Simulation summary

HSE06 on r²SCAN geometries predicts that the recoil ejection of H from the surface of surface obtained by adding 1.7 HCl units per nm² to clean Si(100) with p(2×2) dimer buckling (kick along the outward normal to the H atom, which has 1 H-Si bond to the surface and lies 0.51 Å below the highest atom, 1.18 nm² cell at 0 K) (remark: the same calculation in r2SCAN missed its lab check on differences between elements' cohesive energies) has an unrelaxed removal energy of neutral H (all atoms fixed) of 3.49 eV.

DFT (r2SCAN) gives the recoil ejection of Mo from the surface of (110) surface of molybdenum, initially bare, with 1.2 hydrogen atoms added per square nanometer (kick along the outward normal to the Mo atom, which has 10 Mo-Mo and 1 Mo-H bonds to the surface and lies 1.11 Å below the highest atom, 0.84 nm² cell at 0 K) (remark: this method missed its lab check on differences between elements' cohesive energies) an unrelaxed removal energy of neutral Mo (all atoms fixed) of 7.38 eV.

RPBE on r²SCAN geometries gives the recoil ejection of O from the surface of initially bare Al(100), then modified (added O: 0.8 per nm²) (kick along the outward normal to the O atom, which has 3 O-Al bonds to the surface and is outermost, 1.27 nm² cell at 0 K) (remark: the same calculation in r2SCAN missed its lab check on differences between elements' cohesive energies) an unrelaxed removal energy of neutral O (all atoms fixed) of 6.87 eV.

HSE06 on r²SCAN geometries gives the recoil ejection of Ga(OH) from the surface of OH/H-terminated GaN(10-10) surface, with one OH atop every topmost Ga and one H atop every topmost N (kick along the outward normal to the group Ga(OH) as a whole, which has 3 Ga-N bonds to the surface and whose Ga lies 2.15 Å below the highest atom, 0.99 nm² cell at 0 K) (remark: not checked against measurements) an unrelaxed removal energy of neutral Ga(OH) (all atoms fixed) of 7.49 eV.

PBEsol on r²SCAN geometries gives the recoil ejection of H from the surface of (110) surface of tungsten, initially bare, with 1.2 hydrogen atoms added per square nanometer (kick along the outward normal to the H atom, which has 3 H-W bonds to the surface and is outermost, 0.85 nm² cell at 0 K) (remark: the same calculation in r2SCAN missed its lab check on differences between elements' cohesive energies) an unrelaxed removal energy of neutral H (all atoms fixed) of 3.22 eV.

DFT (r2SCAN) predicts that the recoil ejection of C from the surface of free sheet of graphene (kick along the outward normal to the C atom, which has 3 C-C bonds to the surface and is outermost, 3.91 nm² cell at 0 K) (remark: this method missed its lab check on differences between elements' cohesive energies) has an unrelaxed removal energy of neutral C (all atoms fixed) of 15.37 eV.

r²SCAN+rVV10 on r²SCAN geometries predicts that the recoil ejection of OH from the surface of initially bare α-quartz SiO2(0001), closed by siloxane bridges, then modified (added HCl: 3.5 per nm²) (kick along the outward normal to the group OH as a whole, which has 1 O-Si bond to the surface and whose O lies 0.72 Å below the highest atom, 1.44 nm² cell at 0 K) (remark: not checked against measurements) has an unrelaxed removal energy of neutral OH (all atoms fixed) of 6.00 eV.

PBEsol on r²SCAN geometries gives the recoil ejection of F from the surface of α-Al2O3(0001), initially bare, with O replaced by 2 F at 0.7 per nm² (kick along the outward normal to the F atom, which has 3 F-Al bonds to the surface and lies 2.33 Å below the highest atom, 1.37 nm² cell at 0 K) (remark: not checked against measurements) an unrelaxed removal energy of neutral F (all atoms fixed) of 7.95 eV.

PBEsol on r²SCAN geometries predicts that the recoil ejection of H from the surface of (111) surface of copper, initially bare, with 1.5 hydrogen atoms added per square nanometer (kick along the outward normal to the H atom, which has 3 H-Cu bonds to the surface and is outermost, 0.66 nm² cell at 0 K) (remark: the same calculation in r2SCAN missed its lab check on differences between elements' cohesive energies) has an unrelaxed removal energy of neutral H (all atoms fixed) of 2.72 eV.

r²SCAN+rVV10 on r²SCAN geometries predicts that the recoil ejection of Br from the surface of non-crystalline HfO2 bearing 6.7 OH nm⁻², then with Br in place of OH at 3.3 nm⁻² (kick along the outward normal to the Br atom, which has 2 Br-Hf bonds to the surface and lies 2.00 Å below the highest atom, 1.19 nm² cell at 0 K) (remark: not checked against measurements; a learned potential made the glass) has an unrelaxed removal energy of neutral Br (all atoms fixed) of 5.34 eV.

DFT (r2SCAN) gives the recoil ejection of MgCl from the surface of MgO(100) after 5.7 per nm² O-to-2 Cl replacements on the bare surface (kick along the outward normal to the group MgCl as a whole with ligands that it shared with its neighbours, which has 5 Mg-Cl and 1 Cl-Mg bonds to the surface and whose Mg lies 1.42 Å below the highest atom, 1.41 nm² cell at 0 K) (remark: not checked against measurements) an unrelaxed removal energy of neutral MgCl (all atoms fixed) of 7.54 eV.

PBEsol on r²SCAN geometries predicts that the recoil ejection of O from the surface of initially bare cubic TaN(100), then modified (added O: 7.8 per nm²) (kick along the outward normal to the O atom, which has 2 O-Ta bonds to the surface and is outermost, 0.77 nm² cell at 0 K) (remark: not checked against measurements; may be of another electronic state than r2SCAN's) has an unrelaxed removal energy of neutral O (all atoms fixed) of 9.85 eV.

RPBE on r²SCAN geometries gives the recoil ejection of SiO from the surface of β-Si3N4(10-10) (bare, then 2 N exchanged for 3 O, 6.0/nm²) (kick along the outward normal to the group SiO as a whole with ligands that it shared with its neighbours, which has 3 Si-O and 1 O-Si bonds to the surface and whose Si lies 2.42 Å below the highest atom, 1.32 nm² cell at 0 K) (remark: not checked against measurements) an unrelaxed removal energy of neutral SiO (all atoms fixed) of 14.81 eV.

r²SCAN+rVV10 on r²SCAN geometries gives the recoil ejection of Al(OH) from the surface of OH/H-terminated AlN(10-10) surface, with one OH atop every topmost Al and one H atop every topmost N (kick along the outward normal to the group Al(OH) as a whole, which has 3 Al-N bonds to the surface and whose Al lies 2.16 Å below the highest atom, 0.93 nm² cell at 0 K) (remark: not checked against measurements) an unrelaxed removal energy of neutral Al(OH) (all atoms fixed) of 10.04 eV.

HSE06 on r²SCAN geometries gives the recoil ejection of MoO from the surface of O-doped ML MoS2, 8.6 nm⁻² of O on S sites (kick along the outward normal to the group MoO as a whole with ligands that it shared with its neighbours, which has 3 Mo-S, 2 Mo-O and 2 O-Mo bonds to the surface and whose Mo lies 1.63 Å below the highest atom, 1.40 nm² cell at 0 K) (remark: not checked against measurements) an unrelaxed removal energy of neutral MoO (all atoms fixed) of 14.37 eV.

RPBE on r²SCAN geometries predicts that the recoil ejection of Ti from the surface of (100) surface of TiN, bare before 1.4 N per nm² were replaced by O (kick along the outward normal to the Ti atom, which has 4 Ti-N and 1 Ti-O bonds to the surface and lies 0.20 Å below the highest atom, 0.71 nm² cell at 0 K) (remark: not checked against measurements; the free atom's calculated spin isn't the real one's) has an unrelaxed removal energy of neutral Ti (all atoms fixed) of 8.35 eV.